crystal & space group & method & remark & ω_max(Γ) [cm⁻¹] \\
\hline
MnCo2Ni8 & C2/m & MEAM (force field) & without LO-TO splitting & 310 \\